Calculated properties

* Ag (Fm-3m), Re on Ag's site at the coherent twin boundary on (111): DFT (r2SCAN) magnetic moment of Re at the site nearest the fault plane 2.28 μB, magnetic moment of Re far from the fault 2.15 μB
* AlTi<sub>2</sub>N (P6<sub>3</sub>/mmc), rhenium hopping between interstitial positions: DFT (r2SCAN) m_Re at the TS 0 μB, saddle-point relaxation volume 10.8 Å³, closest Re-Ti contact in the saddle-point configuration 2.76 Å, closest Re-Al contact in the saddle-point configuration 2.79 Å